Calculated properties

We ran optB88-vdW//rev-vdW-DF2 on Al centre with 2 N(CH₃)₂ groups adsorbed at the Al/Ru-terminated (110) face of RuAl (remark: the same calculation in rev-vdW-DF2 missed its lab check) and found that its formation energy (against Al(s), CH4(g), NH3(g) and H2(g)) is 0.83 eV.
When the protonolysis reaction MoO(OH)₂Cl₂(g) + H₂O(g) → MoO(OH)₃Cl(g) + HCl(g) is calculated with transition-state theory with Eckart tunneling on ωB97M-V//ωB97X-D3(BJ) (remark: this method missed its lab check on rates), the log10 of the reaction probability per collision (100 °C, high-pressure limit) is -5.6, the log10 of the reaction probability per collision (200 °C, high-pressure limit) is -5.4, the log10 of the reaction probability per collision (300 °C, high-pressure limit) is -5.3 and the log10 of the reaction probability per collision (400 °C, high-pressure limit) is -5.2.
We ran RPBE//r2SCAN+rVV10 on the reaction O-H* + TiI4 → O-TiI3* + HI (first ligand exchange) on hydroxylated α-Al2O3(0001), with 15.3 bridging OH per nm² (1.37 nm² cell) (remark: r2SCAN+rVV10 missed its lab check on barriers; a higher saddle may lie on the way) and found that its activation barrier (largest rise from a minimum to a saddle) is 1.15 eV, its transition-state energy (relative to the separated reactants) is 1.48 eV, its reverse barrier (largest rise from a minimum to a saddle) is 1.02 eV and its overall barrier (largest rise from any state to a later one, desorption included) is 1.48 eV.
We ran RPBE//rev-vdW-DF2 on Al(C₂H₅)₃_ad on the CoAl(110) facet terminated by both Al and Co and already bearing Cl adatoms at an areal density of 4.4 nm⁻² (A = 0.91 nm²) (remark: the same calculation in rev-vdW-DF2 missed its lab check on clean surfaces; the layer rearranges into a higher form than its reference, and a lower one may exist; an adsorbed state may be short-lived; it may split as it lands) and found that its adsorption energy (negative if bound) is 0.90 eV and its change in adsorption energy from the clean surface (positive if weaker) is 1.14 eV.